At the r2SCAN level, Al2 Hf1 Mg1 O6 [R3] shows a lowest optical phonon frequency at Γ (imaginary shown as negative) of 200.4 cm⁻¹, a mean high-frequency relative permittivity of 3.522, a static refractive index n(0) averaged over directions of 1.877 and a Δn (n_e − n_o) of -0.044.
At the WC level, As2 Cu1 Pt1 Sr2 [P-6m2] shows an average volume per atom of 22.7 Å³ per atom.
According to EAM (force field), Ag9 Cu1 [P4/mmm] has a lowest optical phonon frequency at Γ (imaginary shown as negative) of 34.76 cm⁻¹.
According to PBEsol, InAl2P2N [I-4m2] has an E_form of -0.48 eV/atom.
At the PBEsol level, K1 Lu1 O2 [P63/mmc] shows a compression modulus of 93 GPa.
According to PBEsol, Zn2GeSiN4 [I-42m] has an elastic stiffness constant C13 of 149.2 GPa, an elastic stiffness constant C33 of 295.7 GPa, an elastic stiffness constant C44 of 139.9 GPa, a Poisson's ratio from the Hill-averaged bulk and shear moduli of 0.272, a polycrystalline longitudinal sound velocity of 7.838 km/s and a polycrystalline shear wave velocity of 4.384 km/s.
At the OFR2 level, Ti3Mo2Al [P4/mmm] shows a near-Fermi-level density of states (DOS, window half-width ≈ 0.2 eV) of 0.981 states/eV per atom.
At the HSE06 level, Al1 In3 P3 Sb1 [Pmm2] (using the In3AlAsP3 cell parameters) shows a calculated band-gap energy of 1.41 eV.
According to HSE06, Ni1 P1 Se3 [C2/m] (remark: not the ground state) has a calculated band-gap energy of 1.59 eV. When it is measured, the optical gap is 1.2 eV.
According to r²SCAN+D3(BJ), Pt1 S2 Se2 Sn1 [C2/m] (+1.6% [001] uniaxial strain, lateral dimensions fixed) has a lowest optical phonon frequency at Γ (imaginary shown as negative) of 87.53 cm⁻¹.
According to HSE03, Ge1 O7 Si1 Sn1 Zr1 [P1] (remark: without LO-TO splitting) has a highest phonon wavenumber at q = 0 (without LO–TO splitting) of 962 cm⁻¹.
According to HSE06+BSE, Cl2 F1 Y1 [P63/mmc] has a ground-state direct-exciton binding energy of 1.014 eV, a lowest bright exciton energy of 5.136 eV and a refractive index at 589 nm including excitonic effects of 1.863.
At the MACE-MPA-0 (machine-learned potential) level, Ga3 Mg2 Si1 Y6 [I4mm] ((001) biaxial strain, ε = -1.6%) shows an E(ε) − E(0) of 1.422 meV per atom and a mean in-plane stress (negative in compression) of -0.499 GPa.
At the RPA@r²SCAN level, L10 TaIr shows an E_form of -0.62 eV/atom.
At the HSE06 level, quaternary Heusler MnCoNiSn [F-43m] ((001) biaxial strain, ε = +0.5%) shows an average volume per atom of 14.2 Å³ per atom.
At the PET-MAD-S 1.6 (machine-learned potential) level, B3PAsSb [Imm2] shows an average volume per atom of 14.3 Å³ per atom.